Q: What does r2SCAN+U give for W<sub>3</sub>CuY<sub>4</sub>Ba<sub>8</sub>O<sub>24</sub> (I4/mmm)?
A: The calculated band-gap energy is 1.47 eV.

Q: What does DFT-HSE06 give for NbTiCrSe<sub>4</sub> (Cm)?
A: The calculated band-gap energy is 0.00 eV.

Task: estimate the DFT-HSE06 result for In<sub>2</sub>Ba<sub>3</sub>N<sub>4</sub> (Pnna).
Answer: calculated band-gap energy 2.07 eV

Q: What does DFT-r2SCAN give for HfZr2C (R-3m)?
A: The calculated band-gap energy is 0.00 eV.

Q: What does DFT-PBEsol give for AlNi<sub>7</sub> (I4/mmm)?
A: The calculated band-gap energy is 0.00 eV.

Q: What does HSEsol give for GaLaTe<sub>2</sub> (P2<sub>1</sub>/m)?
A: The calculated band-gap energy is 1.45 eV.

Q: What does DFT-HSE06 give for ScSCl (Pmmn)?
A: The calculated band-gap energy is 3.07 eV.

Q: What does DFT-HSE06 give for cesium hypophosphite (Pnma)?
A: The calculated band-gap energy is 6.75 eV.

Q: What does DFT-HSE06 give for Sc4GeTe4 (C2/m)?
A: The calculated band-gap energy is 0.00 eV.

Task: estimate the DFT-HSE06 result for ZnSb<sub>2</sub>F<sub>8</sub> (C2/m).
Answer: calculated band-gap energy 5.69 eV

Task: estimate the DFT-HSE06 result for monoclinic LuAM.
Answer: calculated band-gap energy 5.80 eV

Task: estimate the DD-r2SCANH with spin-orbit coupling result for ternary skutterudite Ge<sub>3</sub>Ir<sub>2</sub>Se<sub>3</sub> (R-3).
Answer: calculated band-gap energy 1.35 eV

Q: What does DFT-HSE06 give for pseudobrookite TiGa<sub>2</sub>O<sub>5</sub>?
A: The calculated band-gap energy is 4.68 eV.

Q: What does DFT-HSE06 give for Zn<sub>2</sub>MgSe<sub>3</sub> (Cc)?
A: The calculated band-gap energy is 2.84 eV.

Task: estimate the DFT-HSE06 result for BaLaCuTe3 (Pnma).
Answer: calculated band-gap energy 1.42 eV

Q: What does B3LYP give for CuAu-ordered In<sub>0.5</sub>Ga<sub>0.5</sub>P (P-4m2)?
A: The calculated band-gap energy is 1.66 eV.
Measurements on In0.5Ga0.5P (phase not stated) find a band gap of 1.8 eV.

Task: estimate the DFT-HSE06 result for BeCd<sub>2</sub>Te<sub>3</sub> (Cmc2<sub>1</sub>).
Answer: calculated band-gap energy 2.26 eV

Task: estimate the DFT-r2SCAN result for SnRh<sub>6</sub>W (P4/mmm).
Answer: calculated band-gap energy 0.00 eV

Task: estimate the DFT-r2SCAN result for GaMg<sub>2</sub>CuSe<sub>4</sub> (I-4).
Answer: calculated band-gap energy 1.46 eV

Q: What does DFT-HSE06 give for RbNbTeO6 (Imma)?
A: The calculated band-gap energy is 4.08 eV.

Task: estimate the r2SCAN+U result for Li2VSiO5 (P4/nmm).
Answer: calculated band-gap energy 2.27 eV

Task: estimate the r2SCAN+rVV10 result for orthorhombic ZnSnN2 (Pna21).
Answer: calculated band-gap energy 0.51 eV

Task: estimate the G0W0 with spin-orbit coupling result for wurtsalt ZrZnN<sub>2</sub>.
Answer: calculated band-gap energy 3.14 eV

Q: What does DFT-HSE06 give for Ca<sub>2</sub>GeSiN<sub>4</sub> (I-42m)?
A: The calculated band-gap energy is 2.09 eV.

Task: estimate the DFT-HSE06 result for Sn<sub>2</sub>GeO<sub>6</sub> (P4<sub>2</sub>/mnm).
Answer: calculated band-gap energy 2.94 eV

Q: What does DFT-HSE06 give for Ba5Bi2O2 (P4/mmm)?
A: The calculated band-gap energy is 0.71 eV.

Task: estimate the DFT-r2SCAN result for Pt<sub>2</sub>Te<sub>2</sub>Se (R-3m).
Answer: calculated band-gap energy 0.00 eV

Task: estimate the DFT-r2SCAN result for Al<sub>3</sub>Au<sub>2</sub> (P-3m1).
Answer: calculated band-gap energy 0.00 eV

Q: What does DFT-HSE06 give for NbHfNa<sub>3</sub>Si<sub>3</sub>O<sub>12</sub> (Cc)?
A: The calculated band-gap energy is 4.72 eV.

Task: estimate the an optimally tuned hybrid with spin-orbit coupling result for Zn<sub>2</sub>SrO<sub>3</sub> (Immm).
Answer: calculated band-gap energy 3.71 eV

Q: What does DD-RSH-CAM with spin-orbit coupling give for CdAl4As4Se (R3m)?
A: The calculated band-gap energy is 2.32 eV.

Q: What does DFT-HSE06 give for GeSi<sub>2</sub>S<sub>6</sub> (C2/c)?
A: The calculated band-gap energy is 2.77 eV.